transition-state theory on r²SCAN+rVV10 (no better than guessing on published processes) predicts that the initial uptake of MoCl5 after the inhibitor acetylacetone (enol) (100 Pa; a full layer wherever it stays) on bare molybdenum(110) versus amorphous SiO2, OH coverage 4.1 nm⁻² (at 10 Pa precursor) (remark: this method missed its lab check on sticking probabilities; first steps on ideal surfaces, not a film's selectivity; one patch of a glass that a learned potential made; the limits are for a further step that takes 1 s or no time; the slab has a lower form; this approach missed its lab check on selectivity; uptake on Mo(110) is rough; uptake on SiO2 may be too low) has a lower bound on the orders of magnitude by which uptake is faster on Mo(110) than on SiO2 at 400 °C of -4.7, a lower bound on the orders of magnitude by which uptake is faster on Mo(110) than on SiO2 at 550 °C of -6.4, an upper estimate of log10 of the uptake rate on Mo(110) relative to SiO2 at 400 °C of 1.8 and an upper estimate of log10 of the uptake rate on Mo(110) relative to SiO2 at 550 °C of 1.7.